First-principles data

We ran r2SCAN+rVV10 on PbTe$_{3}$ in No. 229 and found that its average volume of lead atoms by Bader partitioning is 27.6 Å^3 and its average volume of tellurium atoms by Bader partitioning is 35.0 Å^3.

When Y$_{5}$Si$_{3}$ in No. 140 is calculated with DFT (r2SCAN), the average volume of yttrium atoms by Bader partitioning is 18.5 Å^3 and the average volume of silicon atoms by Bader partitioning is 33.9 Å^3.

We ran r2SCAN+rVV10 on C12H8N2O4S3 in P-1 and found that its average volume of carbon atoms by Bader partitioning is 10.3 Å^3, its average volume of hydrogen atoms by Bader partitioning is 6.0 Å^3, its average volume of oxygen atoms by Bader partitioning is 16.0 Å^3, its average volume of nitrogen atoms by Bader partitioning is 6.9 Å^3 and its average volume of sulfur atoms by Bader partitioning is 24.1 Å^3.

We ran DFT (r2SCAN) on Mg2ZnSn2 in Ibam and found that its average volume of magnesium atoms by Bader partitioning is 7.7 Å^3, its average volume of zinc atoms by Bader partitioning is 20.6 Å^3 and its average volume of tin atoms by Bader partitioning is 39.2 Å^3.

When CsEuAt$_{3}$ in No. 63 is calculated with r2SCAN+rVV10, the average volume of cesium atoms by Bader partitioning is 40.7 Å^3, the average volume of europium atoms by Bader partitioning is 23.1 Å^3 and the average volume of astatine atoms by Bader partitioning is 60.0 Å^3.

When TiNiSi-type YbPdSb is calculated with DFT (r2SCAN), the average volume of ytterbium atoms by Bader partitioning is 16.6 Å^3, the average volume of palladium atoms by Bader partitioning is 22.3 Å^3 and the average volume of antimony atoms by Bader partitioning is 27.3 Å^3.

When CsLiSnS$_{2}$ in No. 12 is calculated with r2SCAN+rVV10, the average volume of cesium atoms by Bader partitioning is 37.4 Å^3, the average volume of lithium atoms by Bader partitioning is 3.4 Å^3, the average volume of tin atoms by Bader partitioning is 27.1 Å^3 and the average volume of sulfur atoms by Bader partitioning is 35.7 Å^3.

We ran r2SCAN+rVV10 on CsNaTiS3 in C2/c and found that its average volume of cesium atoms by Bader partitioning is 36.8 Å^3, its average volume of sodium atoms by Bader partitioning is 9.4 Å^3, its average volume of titanium atoms by Bader partitioning is 9.7 Å^3 and its average volume of sulfur atoms by Bader partitioning is 33.5 Å^3.

We ran DFT (r2SCAN) on Y$_{3}$Ag$_{2}$Sn in No. 65 and found that its average volume of yttrium atoms by Bader partitioning is 17.5 Å^3, its average volume of silver atoms by Bader partitioning is 30.4 Å^3 and its average volume of tin atoms by Bader partitioning is 36.3 Å^3.

When AgMnF5 in C2/c is calculated with r2SCAN+U, the average volume of silver atoms by Bader partitioning is 17.3 Å^3, the average volume of manganese atoms by Bader partitioning is 6.7 Å^3 and the average volume of fluorine atoms by Bader partitioning is 14.7 Å^3.

We ran r2SCAN+U+rVV10 on C3H11MnNO8P2 in P-1 and found that its average volume of nitrogen atoms by Bader partitioning is 12.2 Å^3, its average volume of hydrogen atoms by Bader partitioning is 3.3 Å^3, its average volume of manganese atoms by Bader partitioning is 10.3 Å^3, its average volume of carbon atoms by Bader partitioning is 8.0 Å^3, its average volume of phosphorus atoms by Bader partitioning is 3.5 Å^3 and its average volume of oxygen atoms by Bader partitioning is 16.3 Å^3.

When KAuPuS$_{3}$ in No. 63 is calculated with r2SCAN+rVV10, the average volume of potassium atoms by Bader partitioning is 20.8 Å^3, the average volume of gold atoms by Bader partitioning is 23.0 Å^3, the average volume of plutonium atoms by Bader partitioning is 18.5 Å^3 and the average volume of sulfur atoms by Bader partitioning is 28.0 Å^3.

When C$_{3}$H$_{5}$NO$_{2}$SZn in No. 19 is calculated with r2SCAN+rVV10, the average volume of nitrogen atoms by Bader partitioning is 11.7 Å^3, the average volume of hydrogen atoms by Bader partitioning is 4.5 Å^3, the average volume of zinc atoms by Bader partitioning is 11.9 Å^3, the average volume of carbon atoms by Bader partitioning is 6.5 Å^3, the average volume of oxygen atoms by Bader partitioning is 15.7 Å^3 and the average volume of sulfur atoms by Bader partitioning is 24.2 Å^3.

When Rb$_{3}$Pt$_{2}$O$_{6}$ in No. 148 is calculated with DFT (r2SCAN), the average volume of rubidium atoms by Bader partitioning is 26.4 Å^3, the average volume of platinum atoms by Bader partitioning is 13.5 Å^3 and the average volume of oxygen atoms by Bader partitioning is 15.2 Å^3.

When Ag$_{2}$Au$_{7}$Zn$_{2}$ in No. 2 is calculated with DFT (r2SCAN), the average volume of silver atoms by Bader partitioning is 15.7 Å^3, the average volume of gold atoms by Bader partitioning is 19.3 Å^3 and the average volume of zinc atoms by Bader partitioning is 12.2 Å^3.

We ran r2SCAN+rVV10 on NaBaBSe$_{3}$ in No. 12 and found that its average volume of sodium atoms by Bader partitioning is 9.1 Å^3, its average volume of barium atoms by Bader partitioning is 28.6 Å^3, its average volume of boron atoms by Bader partitioning is 8.0 Å^3 and its average volume of selenium atoms by Bader partitioning is 36.5 Å^3.